DFT results

formula & space group & system & functional & ionisation energy [eV] \\
\hline
triclinic AuCoF₆ & P1̄, triclinic & atomically thin sheet, 2 layers & r2SCAN+rVV10 & 8.72 \\